At the transition-state theory on ωB97M-V//r2SCAN+rVV10 level, the reaction Hf(NEtMe)4 → HfC12H32N4(H)* (in which the surface's O-H bond parts, with what it took from the surface in brackets; Hf(NEtMe)4 = tetrakis(ethylmethylamido)hafnium) at a full inhibitor layer of aniline (bound by aniline + OH* → C6H6N* + H2O; 4.2 per nm²), less one molecule per cell, on non-crystalline HfO2 with 6.7 surface OH groups per square nanometer (1.19 nm² supercell, gas pressure 10 Pa) (remark: not checked against measurements; one patch of a glass that a learned potential made; with estimated vibrations) shows a log10 of the reverse rate constant in s⁻¹ (250 °C) of 10.0.
At the transition-state theory on rev-vdW-DF2//r2SCAN+rVV10 level, the reaction RuO4 → RuO3* + O* at a full inhibitor layer of ethanethiol (bound by EtSH → C2H5S* + ½ H2; 5.0 per nm²) on clean TiN (100) facet (1.78 nm² supercell, gas pressure 10 Pa) (remark: not checked against measurements; from a constrained structure, not a true saddle; other bonds change too; the inhibitors move aside, over an unknown barrier; with estimated vibrations) shows a log10 of the reverse rate constant in s⁻¹ (250 °C) of 11.7 and a log10 of the reaction probability per collision (250 °C) of 0.0.
According to transition-state theory on rev-vdW-DF2//r2SCAN+rVV10, the reaction Ru(PhEt)(Et-chd) → C16H21Ru* + H* (by C-H scission; Ru(PhEt)(Et-chd) = (1-ethyl-1,4-cyclohexadiene)(ethylbenzene)ruthenium) on W(110) (clean surface) (1.13 nm² supercell, gas pressure 10 Pa) (remark: this method missed its lab check on sticking probabilities; crowded by its periodic images) has a log10 of the reverse rate constant in s⁻¹ (250 °C) of 5.8 and a log10 of the reaction probability per collision (250 °C) of 0.0.
According to transition-state theory on ωB97M-V//r2SCAN+rVV10, the reaction O-H* + SiHCl3 → O-SiHCl2* + HCl on non-crystalline Al2O3 with 7.2 surface OH groups per square nanometer (1.11 nm² supercell, gas pressure 10 Pa) (remark: r2SCAN+rVV10 missed its lab check on sticking probabilities; one patch of a glass that a learned potential made; other bonds change too; the slab has a lower form) has a log10 of the reverse rate constant in s⁻¹ (250 °C) of 5.8 and a log10 of the reaction probability per collision (250 °C) of 0.0.